formula; symmetry; system; theory; remark; result
wurtzite AlN; P6₃mc, #186; substitutional O on the N site, off-centre O configuration, q = -1, n_def = 1 × 10^20 cm^-3, phonon–electron scattering omitted, directional avg.; PBEsol (partly with r²SCAN force constants) + T-matrix and Boltzmann transport; "the same calculation in r2SCAN missed its lab check on dopants that give free carriers; the defect's scattering is probably a little low"; "lattice thermal conductivity at 200 K 145 W/(m K); lattice thermal conductivity at 400 K 92.7 W/(m K); lattice thermal conductivity at 600 K 68.9 W/(m K)"
a-C:H with a hydrogen content of 36 at.% (simulation cell C₉₆H₅₄); -; reaction C=C + H2O → C(OH)-CH of one molecule with one C=C bond, at one 1.34 Å bond picked for a low transition state, with the attacked C bonded to 3 C, and the double bond's other C to 1 H and 2 C at angles of 116° and 128° to the bond; PBE0-D3(BJ) on r²SCAN+rVV10 geometries; "the same calculation in r2SCAN+rVV10 missed its lab check on reaction energies; the glass is a bond-switching model"; reaction energy (from the free gas and the empty glass, negative if favourable) -0.49 eV
Si; Fd-3m; interstitial Ta at the 90° Shockley partial, Burgers vector 1/6⟨112⟩, line along ⟨110⟩, glide plane (111), core structure: glide set, with the double-period reconstruction, one defect per 15.4 Å of line; HSE06 on r²SCAN geometries; not checked against measurements; transition level above the bulk valence band (0/-1, in the bulk) 0.98 eV
4H-SiC(0001), with one H on each top Si atom, after adsorbing 8.1 H per nm²; -; removal of one surface atom as SiH4(g), surface unit cell of 0.98 nm²; RPBE//r²SCAN+rVV10; "not checked against measurements; a rebuilt layer, which a real surface needn't reach; an upper bound; on the hexagonally stacked one of this polytype's two terraces"; removal energy (at the easiest site found, with any ligands taken from the surface) 2.16 eV